Simulation summary

We ran r2SCAN+U+rVV10 on RbVI₃ (P6₃cm) and found that its effective mass of conduction electrons within the a–b plane is 36 mₑ and its effective mass of electrons along the crystallographic c axis is 8.1 mₑ.
We ran r2SCAN meta-GGA on ScNiIrIn (F-43m) and found that its volume per atom is 16.0 Å^3/atom.
We ran r2SCAN meta-GGA on Y₂Ni₅Cu₅ (Pmmm) and found that its volume per atom is 13.8 Å^3/atom.
We ran r2SCAN+rVV10 on La₆NiCl₁₁ (C2/m) and found that its closest La–Ni contact distance is 2.41 Å and its closest La–Cl contact distance is 2.88 Å.